{"compound": "monoclinic AgCrP2S6 (silver chromium thiophosphate)", "space_group": "P2/c", "system": "Hg-for-Ag substitution (HgAg), 1 of 4 replaced", "method": "r2SCAN meta-GGA", "remark": "not the ground state; doubtful: it includes the strain energy of another functional's geometry", "substitution energy [eV]": 0.8}
{"compound": "(110) tetragonal intermetallic Nb8Ir surface", "space_group": "I4/mmm", "system": "20.5 Å thick layer", "method": "HSE06 hybrid DFT", "density of states within about 0.2 eV of the Fermi level [states/eV per atom]": 0.707}